Computed values

| Compound | Symmetry | System | Functional | Result |
|---|---|---|---|---|
| HfScZn4 | P63mc | - | PET-OMAD-S (machine-learned potential) | ΔEf -0.29 eV per atom |
| WReS2Te2 | Cm | at 4 GPa | HSE06+D3(BJ) | mean atomic volume 18.9 Å3/atom |